{"formula": "hydrogen diffusion from below toward the Ti(0001) surface", "case": "1.9 H atoms per nm², from the lowest-energy site 2.15–4.3 Å below the surface to the lowest-energy site up to 2.15 Å below it, without tunneling", "xc": "BEEF-vdW + harmonic transition-state theory on rescaled rev-vdW-DF2 geometries and vibrations", "remark": "the same calculation in rev-vdW-DF2 missed its lab check; magnetic, but relaxed without spin", "log10 of the rate constant in s⁻¹ (200 °C)": 7.5, "log10 of the rate constant in s⁻¹ (300 °C)": 8.5, "log10 of the rate constant in s⁻¹ (400 °C)": 9.2}
{"formula": "C diffusion into the Ru(10-11) surface", "case": "C coverage 1.5 atoms/nm², from the most stable surface site to the most stable subsurface site up to 2.15 Å deep", "xc": "r²SCAN+rVV10 + harmonic transition-state theory on rescaled rev-vdW-DF2 geometries and vibrations", "remark": "the same calculation in rev-vdW-DF2 missed its lab check", "log10 of the rate constant in s⁻¹ (200 °C)": -5.7, "log10 of the rate constant in s⁻¹ (300 °C)": -2.3, "log10 of the rate constant in s⁻¹ (400 °C)": 0.0}
{"formula": "outward F diffusion at Ti5Si3(0001) (Si/Ti termination)", "case": "F adlayer at 4.2 at./nm² (2 at./cell), only the most weakly held atom starting below the surface, from its energetically preferred site within a depth of 2.15 Å to its preferred surface site", "xc": "BEEF-vdW + harmonic transition-state theory on rescaled rev-vdW-DF2 geometries and vibrations", "remark": "not checked against measurements; run without spin, though it may be magnetic; the saddle leads to a state with another adatom moved", "log10 of the rate constant in s⁻¹ (200 °C)": 4.2, "log10 of the rate constant in s⁻¹ (300 °C)": 5.6, "log10 of the rate constant in s⁻¹ (400 °C)": 6.7}
{"formula": "outward hopping of atomic fluorine at Si-terminated tetragonal WSi2(112)", "case": "most weakly bound atom of a 4.8 atoms/nm² F adlayer (4 per cell), the rest remaining adsorbed, from its most stable site at a depth of 2.15–4.3 Å to its most stable subsurface site within 2.15 Å of the surface", "xc": "r²SCAN+rVV10 + harmonic transition-state theory on rescaled rev-vdW-DF2 geometries and vibrations", "remark": "not checked against measurements; metastable, as a structure with a displaced host atom lies lower", "log10 of the rate constant in s⁻¹ (200 °C)": 2.4, "log10 of the rate constant in s⁻¹ (300 °C)": 4.2, "log10 of the rate constant in s⁻¹ (400 °C)": 5.6}
{"formula": "outward diffusion of O at the Al/Ir-terminated IrAl(110) surface", "case": "the most weakly bound atom of an adsorbed layer of 5.9 O atoms/nm² (3 per cell), with the others left on the surface, from its most stable site up to 2.15 Å deep to that on the surface", "xc": "rev-vdW-DF2 + harmonic transition-state theory", "remark": "not checked against measurements; metastable, as a structure with another adatom moved lies lower; rough, as the saddle is mainly a motion of other atoms; the saddle leads to a state with another adatom moved", "log10 of the rate constant in s⁻¹ (200 °C)": 11.7, "log10 of the rate constant in s⁻¹ (300 °C)": 11.9, "log10 of the rate constant in s⁻¹ (400 °C)": 12.1}
{"formula": "outward diffusion of carbon at the ferromagnetic Co(0001) surface", "case": "C areal density 2.1 nm⁻², from the energetically preferred site 2.15–4.3 Å below the surface to that in the top 2.15 Å", "xc": "r²SCAN+rVV10 + harmonic transition-state theory on rescaled rev-vdW-DF2 geometries and vibrations", "remark": "the same calculation in rev-vdW-DF2 missed its lab check; a lower route may have been missed", "log10 of the rate constant in s⁻¹ (200 °C)": -8.7, "log10 of the rate constant in s⁻¹ (300 °C)": -4.9, "log10 of the rate constant in s⁻¹ (400 °C)": -2.2}
{"formula": "inward diffusion of O at the stepped Ir(211) surface", "case": "the most weakly bound atom of an adsorbed layer of 5.5 O atoms/nm² (4 per cell), with the others left on the surface, from its most stable site up to 2.15 Å deep to that 2.15 to 4.3 Å deep", "xc": "RPBE + harmonic transition-state theory on rescaled rev-vdW-DF2 geometries and vibrations", "remark": "not checked against measurements", "log10 of the rate constant in s⁻¹ (200 °C)": -20.5, "log10 of the rate constant in s⁻¹ (300 °C)": -14.6, "log10 of the rate constant in s⁻¹ (400 °C)": -10.5}
{"formula": "Cl diffusion into the Cu(100) surface", "case": "Cl at 1.7 atoms/nm², initial state the most stable surface site, final state the most stable site 2.15–4.3 Å beneath the surface", "xc": "r²SCAN+rVV10 + harmonic transition-state theory on rescaled rev-vdW-DF2 geometries and vibrations", "remark": "not checked against measurements; a lower route may have been missed; the saddle leads to a state with a displaced host atom", "log10 of the rate constant in s⁻¹ (200 °C)": -56.9, "log10 of the rate constant in s⁻¹ (300 °C)": -45.0, "log10 of the rate constant in s⁻¹ (400 °C)": -36.6}
{"formula": "out-diffusion of N toward the Al-terminated γ-TiAl(110) surface", "case": "indices of the four-atom cell, the most weakly bound atom of an adsorbed layer of 4.4 N atoms/nm² (3 per cell), with the others left on the surface, from its most stable site 2.15 to 5 Å deep to that up to 2.15 Å deep", "xc": "BEEF-vdW + harmonic transition-state theory on rescaled rev-vdW-DF2 geometries and vibrations", "remark": "not checked against measurements; the shallow and deep sites lie at nearly one depth", "log10 of the rate constant in s⁻¹ (200 °C)": -8.8, "log10 of the rate constant in s⁻¹ (300 °C)": -4.9, "log10 of the rate constant in s⁻¹ (400 °C)": -2.3}
{"formula": "a-Zn2SiO4", "case": "reaction Si-O + H2 → Si-H + H-O of one molecule with one Si-O bond, one scissile bond (1.62 Å, chosen for a low TS), attacked Si center bound to 4 O, leaving-group O to 1 Si and 2 Zn at 120° and 141° to the scissile bond", "xc": "transition-state theory on r²SCAN+rVV10", "remark": "not checked against measurements; a learned potential made the glass; other bonds change too; may be several orders of magnitude too high; the search is unsure in glasses with a metal; reducing the cations instead may be far more favourable; rough, as the saddle's unstable mode wasn't resolved; the attacked bond doesn't fully break; no tunnelling or back reaction", "log10 of the rate constant in s⁻¹ (once the molecule is beside the bond, 25 °C)": -5.0, "log10 of the rate per bond in s⁻¹ (in equilibrium with the gas at 1 bar, 25 °C)": -19.6}
{"formula": "outward diffusion of H at the Mo/Si-terminated tetragonal MoSi2(110) surface", "case": "most weakly bound H of a 9.3 atoms/nm² adlayer (5 per cell), others left on the surface, from its most stable site ≤2.15 Å deep to the most stable surface site, no tunneling", "xc": "BEEF-vdW + harmonic transition-state theory on rescaled rev-vdW-DF2 geometries and vibrations", "remark": "not checked against measurements", "log10 of the rate constant in s⁻¹ (200 °C)": 10.9, "log10 of the rate constant in s⁻¹ (300 °C)": 11.3, "log10 of the rate constant in s⁻¹ (400 °C)": 11.6}
{"formula": "Si40C44H60 model of a-SiC:H at 42 at% H", "case": "reaction Si-C + CH3OH → Si-OCH3 + H-C of one molecule with one Si-C bond, one 1.88 Å bond, chosen for its low-lying saddle point, between the attacked Si (bonded to 4 C) and the leaving C (bonded to 4 Si, at 85°, 119° and 137° to the bond)", "xc": "transition-state theory on r²SCAN+rVV10", "remark": "not checked against measurements; the glass is a bond-switching model; other bonds change too; may be several orders of magnitude too high; the attacked bond doesn't fully break; no tunnelling or back reaction", "log10 of the rate constant in s⁻¹ (once the molecule is beside the bond, 25 °C)": -8.4, "log10 of the rate per bond in s⁻¹ (in equilibrium with the gas at 1 bar, 25 °C)": -13.4}